* Mg2NiO4 (Cmmm), partner: Pd(001): r2SCAN+rVV10 adhesion energy per unit area on Pd(001) calculated with r2SCAN+rVV10 1.68 J/m², adhesion-to-cohesion ratio for contact with palladium (001) at the r²SCAN-rVV10 level 0.40, γ_int with Pd(001) (r²SCAN+rVV10) 1.79 J/m²
* CaNb2O4 (calcium niobium oxide) (Pbcm), partner: Pd(001): r2SCAN+rVV10 adhesion energy per unit area on Pd(001) calculated with r2SCAN+rVV10 1.42 J/m², adhesion-to-cohesion ratio for contact with palladium (001) at the r²SCAN-rVV10 level 0.34, γ_int with Pd(001) (r²SCAN+rVV10) 2.10 J/m²
* CaCu2O4 (calcium copper oxide) (I41/a), partner: Pd(001): r2SCAN+rVV10 adhesion energy per unit area on Pd(001) calculated with r2SCAN+rVV10 1.84 J/m²